Simulation summary

ScAgGe (Pnma, orthorhombic); r2SCAN; number of 3d electrons per scandium atom in filled states 1.8; band center ε_3d − E_F of occupied Sc states -2.26 eV; number of 4d electrons per silver atom in filled states 9.7; band center ε_4d − E_F of occupied Ag states -5.73 eV; number of 4s electrons per germanium atom in filled states 1.5; band center ε_4s − E_F of occupied Ge states -9.21 eV
SrBePaN3 (P21/m, monoclinic); r2SCAN; number of 6d electrons per protactinium atom in filled states 2.0; protactinium 6d band centre (filled states only, valence band top at zero) -2.70 eV; number of 5f electrons per protactinium atom in filled states 1.6; protactinium 5f band centre (filled states only, valence band top at zero) -1.36 eV; number of 2p electrons per nitrogen atom in filled states 4.1; nitrogen 2p band centre (filled states only, valence band top at zero) -1.90 eV
Tl3LaTe2O9 (P63/mmc); r2SCAN; number of 2p electrons per oxygen atom in filled states 4.9; oxygen 2p band centre (filled states only, valence band top at zero) -2.29 eV
TlHgSbCl6 (P-31c); r2SCAN+rVV10; number of 6s electrons per thallium atom in filled states 2.0; thallium 6s band centre (filled states only, valence band top at zero) -3.37 eV; number of 6p electrons per thallium atom in filled states 0.7; number of 5d electrons per mercury atom in filled states 10; mercury 5d band centre (filled states only, valence band top at zero) -6.08 eV; number of 5s electrons per antimony atom in filled states 2.0
TiFe4Al (F-43m); r2SCAN; number of 3d electrons per titanium atom in filled states 3.0; band center ε_3d − E_F of occupied Ti states -1.85 eV; number of 3d electrons per iron atom in filled states 6.8; band center ε_3d − E_F of occupied Fe states -2.41 eV; number of 3p electrons per aluminum atom in filled states 2.6; band center ε_3p − E_F of occupied Al states -3.59 eV
Rb2K2IrO4 (C2/m); r2SCAN; number of 2p electrons per oxygen atom in filled states 5.1; oxygen 2p band centre (filled states only, valence band top at zero) -2.90 eV
Ni2Cu3Zn3 (Pmmm, orthorhombic); r2SCAN; number of 3d electrons per nickel atom in filled states 9.1; band center ε_3d − E_F of occupied Ni states -1.77 eV; number of 3d electrons per copper atom in filled states 9.8; band center ε_3d − E_F of occupied Cu states -3.36 eV; number of 3d electrons per zinc atom in filled states 10; band center ε_3d − E_F of occupied Zn states -7.71 eV
K3Sc2UTe6 (C2/m); r2SCAN+rVV10; number of 3p electrons per potassium atom in filled states 6.0; potassium 3p band centre (filled states only, valence band top at zero) -14.96 eV; number of 3d electrons per scandium atom in filled states 1.6; scandium 3d band centre (filled states only, valence band top at zero) -2.87 eV; number of 6d electrons per uranium atom in filled states 2.0; number of 5f electrons per uranium atom in filled states 3.2
Zn2MnF6 (R3, rhombohedral); r2SCAN+U; number of 3d electrons per zinc atom in filled states 10; zinc 3d band centre (filled states only, valence band top at zero) -4.66 eV; number of 3d electrons per manganese atom in filled states 5.1; manganese 3d band centre (filled states only, valence band top at zero) -1.65 eV; number of 2p electrons per fluorine atom in filled states 5.8; fluorine 2p band centre (filled states only, valence band top at zero) -4.33 eV
Ce(PO4)Cl (C2/m, monoclinic); r2SCAN; number of 2p electrons per oxygen atom in filled states 4.8; oxygen 2p band centre (filled states only, valence band top at zero) -2.98 eV; number of 3p electrons per chlorine atom in filled states 5.3; chlorine 3p band centre (filled states only, valence band top at zero) -1.13 eV
Rb2NpF7 (C2/c, monoclinic); r2SCAN+U; number of 4p electrons per rubidium atom in filled states 6.0; rubidium 4p band centre (filled states only, valence band top at zero) -7.47 eV; number of 6d electrons per neptunium atom in filled states 1.3; neptunium 6d band centre (filled states only, valence band top at zero) -3.62 eV; number of 5f electrons per neptunium atom in filled states 3.3; neptunium 5f band centre (filled states only, valence band top at zero) -1.53 eV
Ag3(AsF6)F6 (P-1, triclinic); r2SCAN; number of 2p electrons per fluorine atom in filled states 5.6; fluorine 2p band centre (filled states only, valence band top at zero) -3.63 eV
CaScMgPt2 (I-4m2); r2SCAN; number of 3d electrons per scandium atom in filled states 1.9; band center ε_3d − E_F of occupied Sc states -2.42 eV; number of 5d electrons per platinum atom in filled states 9.3; band center ε_5d − E_F of occupied Pt states -3.45 eV
Sr2BeSi2O7 (P-421m, tetragonal); r2SCAN; number of 3p electrons per silicon atom in filled states 0.9; silicon 3p band centre (filled states only, valence band top at zero) -3.74 eV; number of 2p electrons per oxygen atom in filled states 5.2; oxygen 2p band centre (filled states only, valence band top at zero) -2.13 eV
Nb2CoNi3 (P63/mmc, hexagonal); r2SCAN; number of 4d electrons per niobium atom in filled states 4.4; band center ε_4d − E_F of occupied Nb states -2.42 eV; number of 3d electrons per cobalt atom in filled states 7.8; band center ε_3d − E_F of occupied Co states -2.45 eV; number of 3d electrons per nickel atom in filled states 8.8; band center ε_3d − E_F of occupied Ni states -2.42 eV
Y3PdGa3Ge2 (P-62m, hexagonal); r2SCAN; number of 4d electrons per yttrium atom in filled states 2.1; band center ε_4d − E_F of occupied Y states -2.80 eV; number of 4d electrons per palladium atom in filled states 9.2; band center ε_4d − E_F of occupied Pd states -4.01 eV; number of 4s electrons per gallium atom in filled states 1.1; band center ε_4s − E_F of occupied Ga states -6.88 eV